Co3PtCu2 in P-3m1 by r2SCAN => E_f 0.0 eV/atom
MgTi4C3N2 in P3m1 by r2SCAN => E_f -1.1 eV/atom
Cu16InB15S32 in P-4 by B3LYP => E_f -0.4 eV/atom
Tc3Co in R-3m by r2SCAN => E_f 0.0 eV/atom
MgIrAl2 in Fm-3m by r2SCAN+rVV10 => E_f -0.5 eV/atom
HfCu2As2 in P-3m1 by r2SCAN => E_f -0.5 eV/atom
Cu2MoO4 in I-4 by r2SCAN => E_f -1.3 eV/atom
NaTaW3S8 in P6_3/mmc by r2SCAN => E_f -1.1 eV/atom
Hf3Os2Sn2 in I4/mmm by r2SCAN => E_f -0.4 eV/atom
ScIn3S6 in R3 by PBEsol => E_f -0.9 eV/atom
Zr3Al4C6 in R-3m by r2SCAN => E_f -0.6 eV/atom
Sr15CaCu32O32 in C2 by B3LYP => E_f -1.6 eV/atom